First-principles data

We ran r2SCAN-D4//rev-vdW-DF2 on solid Mg(C2H12B2N)2(thf) (C2H12B2N has SMILES [BH3-][N+]([BH3-])(C)C) (molecular crystal, s.g. Cc, 2 formula units per primitive cell) (remark: the same calculation in rev-vdW-DF2 missed its lab check on differences between like compounds) and found that its ΔH$_{sub}$(298 K) is 100.1 kJ mol⁻¹. We ran r2SCAN-D4//rev-vdW-DF2 on solid Os(tfac)2(CO)2 (molecular crystal, space group P-1, 2 formula units per primitive cell, hypothetical packing copied from the Ru analogue, an ordered model of a disordered crystal) (remark: the same calculation in rev-vdW-DF2 missed its lab check on differences between like compounds) and found that its ΔH$_{sub}$(298 K) is 99.9 kJ mol⁻¹.